Simulation summary

Ga2NAs [#115], neutral gallium on the arsenic site (Ga_As), calculated in a cell of 32 atoms
functional: PBEsol
remark: doubtful: the moment doesn't fit the electron count, so bands are partly filled on this k-mesh
total spin moment per cell: 0.664 Bohr magnetons
largest single-site spin moment (m_max): 0.097 Bohr magnetons

MnFePtNi(110) surface [#99], t_film = 9.5 Å
functional: r²SCAN
remark: doubtful: it includes the strain energy of another functional's geometry
surface energy σ: 2.02 J/m2

SrF2, (110) film, about 8 Å thick, with Ca for the outermost Sr
functional: HSE06@PBE
calculated lowest direct bandgap: 7.652 eV

Al4As2PSb [#6], neutral aluminum on the arsenic site (Al_As) (site 1 of 2), 32-atom simulation cell, with respect to the elemental phases
functional: MACE-MPA-0 (machine-learned potential)
defect formation enthalpy ΔH_f: 2.47 eV

In4Y2ScAlN8 [#156]
functional: PBEsol
heat of formation: -0.75 eV/atom

HfTi4VN6 [#156], oxygen dopant on a nitrogen site (O_N) (site 2 of 6), with 4.17% oxygen
functional: r²SCAN
remark: doubtful: the cells may differ in a second way, such as a distortion that only some of them made, so their differences needn't come from the stated change
mean dopant-site bond length (CN = 6): 2.234 Å

GeBiGaSe4, 2D sheet
functional: r²SCAN
ionization potential (IP): 5.54 eV

zinc-blende SiGe [F-43m]
functional: PBE
V/N: 21.9 Å³/atom

In2GaNAs2(100) surface [#44], t_film = 5.9 Å
functional: WC
remark: doubtful: it includes the strain energy of another functional's geometry
surface energy σ: 0.57 J/m2

CdZnSe2 [Cm], (010) surface, 8.3 Å film
functional: PBEsol
surface energy σ: 0.30 J/m2

ordered Mg0.8Zn0.2O [#71]
functional: rigid-ion Morse (force field)
compression modulus: 172 GPa

PbSb2O6-type SrSb2O6(10-11) surface [#162], t_film = 7.0 Å
functional: LDA
electron affinity (EA): 4.84 eV